First-principles data

We ran DFT-HSE06 on Pt7Cu5 [Pmm2, no. 25] and found that its DOS near EF (about ±0.4 eV) is 0.466 states/eV per atom.
When Sn_i⁰ in BaCuSn [P63/mmc, no. 194] (24-atom supercell) is calculated with r²SCAN+SOC (remark: doubtful: a label or description may not fit the structure that was computed), the DOS near EF (about ±0.4 eV) is 0.510 states/eV per atom.
When Ta_Al⁰ (next to 8 Al, 1 Nb, 1 Ta and 2 W) in TaNbWAl9 [Fmm2, no. 42] (36-atom supercell) is calculated with r²SCAN+SOC, the DOS near EF (about ±0.4 eV) is 0.261 states/eV per atom.
We ran optB86b-vdW on MoIr5Al4 [P4/mmm, no. 123] (remark: doubtful) and found that its DOS near EF (about ±0.4 eV) is 0.297 states/eV per atom.
When Fe_Co (site 3 of 4) in Co7Pd3 [P-6m2, no. 187] (4.76% Fe substitution) is calculated with DFT-r2SCAN, the DOS near EF (about ±0.4 eV) is 0.853 states/eV per atom, the spin polarization near EF is -68.50 %, the total spin magnetic moment of the cell is 43 μ_B and the largest on-site spin moment is 3.223 μ_B.
When P_N in ScZr4N4 [I4/m, no. 87] (1 out of 16) is calculated with MS-B86bl, the DOS near EF (about ±0.4 eV) is 0.360 states/eV per atom.
When S_Se in Sc2Se [P63/mmc, no. 194] (1 out of 8) is calculated with HSE12s, the DOS near EF (about ±0.4 eV) is 1.043 states/eV per atom.
We ran DFT-PBEsol on Pt8PdAl2 [C2/m, no. 12] and found that its DOS near EF (about ±0.4 eV) is 0.726 states/eV per atom.
We ran DFT-r2SCAN on Al_Sn in Mg9GaSn2 [P4/mmm, no. 123] (1 out of 8) and found that its DOS near EF (about ±0.4 eV) is 0.363 states/eV per atom.
We ran r²SCAN+SOC on Sc_Nb (next to 4 Mo and 4 Rh) in Nb4Mo3Rh [Pmmm, no. 47] (1 out of 16) and found that its DOS near EF (about ±0.4 eV) is 0.629 states/eV per atom.
When ordered HfSe1.4Te0.6 [P3m1, no. 156] is calculated with DFT-PBEsol, the DOS near EF (about ±0.4 eV) is 0.230 states/eV per atom.
We ran HISS on Sr_Rb in Rb2AcOsO6 [Fm-3m, no. 225] (1 out of 8) (remark: doubtful: the cells may be in different spin or electronic states, so their differences needn't come from the stated change) and found that its DOS near EF (about ±0.4 eV) is 0.256 states/eV per atom.
We ran DFT-HSE06 on Hg substituting for Ga in YCoGa [P31m] (1 in 9) (remark: doubtful: the cells may differ in a second way, such as a distortion that only some of them made, so their differences needn't come from the stated change) and found that its DOS near EF (about ±0.4 eV) is 0.528 states/eV per atom.
We ran DFT-r2SCAN on Zr_Hf in Hf4Ir3Cu [I4/mmm, no. 139] (12.5% Zr substitution) and found that its DOS near EF (about ±0.4 eV) is 0.555 states/eV per atom.
When Vac_S⁰ (site 2 of 4) in Nb6InS8 [P3, no. 143] (30-atom supercell) is calculated with DFT-HSE06, the DOS near EF (about ±0.4 eV) is 0.235 states/eV per atom.
We ran DFT-PBEsol on Se_As in InAl3N3As [Pm, no. 6] (1 out of 4) and found that its DOS near EF (about ±0.4 eV) is 0.104 states/eV per atom.
We ran HISS on Zr3NbTe8 [R-3m, no. 166] and found that its DOS near EF (about ±0.4 eV) is 0.321 states/eV per atom.
When Cu4Pd2AuSn [Amm2] is calculated with BLYP, the DOS near EF (about ±0.4 eV) is 0.337 states/eV per atom.
When HfSnSe2Te2 [P3m1, no. 156] is calculated with rev-vdW-DF2, the DOS near EF (about ±0.4 eV) is 0.310 states/eV per atom.
When Bi substituting for Al in L21 AlRu₂Nb (1 out of 8) is calculated with HSEsol, the DOS near EF (about ±0.4 eV) is 0.436 states/eV per atom.
We ran r²SCAN+rVV10 on W_Ti (site 2 of 3) in Ti3TaGa2N2 [P3m1, no. 156] (1 out of 12) and found that its DOS near EF (about ±0.4 eV) is 0.421 states/eV per atom.
When Fe_Cu (next to 12 Cu) in CoCu4Al2 [R-3m, no. 166] (25% Fe substitution) is calculated with AM05, the DOS near EF (about ±0.4 eV) is 0.712 states/eV per atom, the spin polarization near EF is -35.78 %, the total spin magnetic moment of the cell is 3.374 μ_B and the largest on-site spin moment is 2.617 μ_B.
We ran DFT-PBEsol on ZnAl [P4/mmm, no. 123] and found that its DOS near EF (about ±0.4 eV) is 0.323 states/eV per atom.
When Vac_Rh⁰ (5-fold site) in La2Rh3ZnP4 [P-4m2, no. 115] (30-atom supercell) is calculated with HSEsol, the DOS near EF (about ±0.4 eV) is 0.259 states/eV per atom.